DFT results

When ScGe2NbO8 [I-4m2] is calculated with DFT (PBEsol), the computed band gap is 3.18 eV. When Cd1 In1 P1 S1 [R3m] (+2.4% uniaxial deformation along [0001]) is calculated with HSE06 hybrid DFT, the computed band gap is 1.42 eV. When C3 Si2 Zr1 [Imm2] ((100) plane strained biaxially by -3.6%) is calculated with HSE06 hybrid DFT, the computed band gap is 0.84 eV. When Be1 S2 Zn1 [Cm] is calculated with HLE17, the computed band gap is 4.43 eV. We ran DFT (PBEsol) on L21 MnCo<sub>2</sub>Si ((110) plane strained biaxially by +1.5%) and found that its computed band gap is 0.00 eV. Experiment gives unstrained MnCo2Si (full-Heusler, Fm-3m) a band gap of 0 eV (metallic, no gap). When Mg1 N2 Zn2 [P-3m1] is calculated with HSE06 hybrid DFT, the computed band gap is 1.47 eV. When Al1 B1 P2 [P-4m2] is calculated with HSE06 hybrid DFT, the computed band gap is 1.33 eV. We ran PBEsol+D3 on Al1 In1 N2 [P3m1] (under an applied pressure of 6 GPa) and found that its computed band gap is 1.04 eV. Experimentally, Al0.5In0.5N (alloy, wurtzite, P63mc) has an optical gap of 2.56 eV (film, sputtered on sapphire, degenerate n-type 10^20-10^21 cm-3, Burstein-Moss shifted). We ran HSE06 hybrid DFT on Cu2 S1 Se1 Si1 Te1 [P2<sub>1</sub>] and found that its computed band gap is 1.48 eV. We ran DFT-LDA on KLiSnS2 [C2/m] (at 4 GPa) and found that its computed band gap is 1.58 eV. When Ag2 Sn3 Sr1 [P6/mmm] is calculated with r2SCAN meta-GGA, the computed band gap is 0.00 eV. We ran r2SCAN meta-GGA on Cu4ZnAl [C2/m] (-1.5% biaxial strain in the (100) plane) (remark: doubtful: it relaxed to a cell whose proportions differ from the given one's by over 8%) and found that its computed band gap is 0.00 eV.